amorphous In-Ga-Zn-O (In:Ga:Zn = 2:1:3), Ga atom (neighbours O at 1.82, 1.85 and 1.87 Å; H at 1.59 Å; nearest metal Zn at 3.03 Å; 1.59 Å from the defect) at an O vacancy holding one H (charge -1; as H on metal; the missing O was bonded to 1 In, 1 Ga and 2 Zn; nearest metals In at 1.9 Å, Ga at 1.9 Å, Zn at 2.4 Å, Zn at 2.4 Å and Zn at 3.4 Å); r²SCAN ΔSCF (remark: not checked against measurements; a learned potential made the glass; it may ionize in a larger cell; metals trap two of the electrons, and in HSE06 such forms are almost never as stable as charge +1; without the cell's charged background, about 0.2 eV higher per unit of positive charge); Ga 2p XPS binding energy shift vs. the mean over Ga atoms in the defect-free film 0.14 eV
MgO (space group Fm-3m), Rh on Mg's site, charge +1, no free-carrier scattering; r²SCAN + T-matrix and Boltzmann transport (remark: this method missed its lab check on dopants that give free carriers; the defect's scattering is probably a little low); lattice contribution to the thermal conductivity at 300 K with 1 × 10¹⁷ defects per cm³ 53.8 W/m·K; lattice thermal conductivity κ_L (300 K, 1e18 defects/cm³) 53.6 W/m·K; lattice thermal conductivity κ_l (300 K, 1e19 defects/cm³) 51.8 W/m·K; phonon thermal conductivity at 300 K and a defect density of 1 × 10²⁰ cm⁻³ 41.7 W/m·K; 300 K lattice thermal conductivity at a defect density of 1E21 cm-3 20.7 W/m·K
gas-phase reaction GaCl2(hmds) → GaCl2 + hmds, hmds: bis(trimethylsilyl)amido; CCSD(T)//PBE0-D3(BJ) (remark: not checked against measurements); reaction enthalpy for bond cleavage at 298 K 398.3 kJ mol⁻¹
gas-phase reaction HfCpCl3 + cyclo[NHSiH2NHSiH2] → Hf(cyclo[NSiH2NHSiH2])CpCl2 + HCl, second reactant: a molecular model of a silazane ring of two Si; surface modeled: silicon nitride; transition-state theory with Eckart tunneling on ωB97M-V//ωB97X-D3(BJ) (remark: not checked against measurements; a structure keeps a stray imaginary mode; a lower saddle may exist); log10 of the bimolecular rate constant in cm³/(molecule·s) at 100 °C (high-pressure limit) -23.1; log10 of the bimolecular rate constant in cm³/(molecule·s) at 200 °C (high-pressure limit) -21.6; log10 of the bimolecular rate constant in cm³/(molecule·s) at 300 °C (high-pressure limit) -20.5; log10 of the bimolecular rate constant in cm³/(molecule·s) at 400 °C (high-pressure limit) -19.8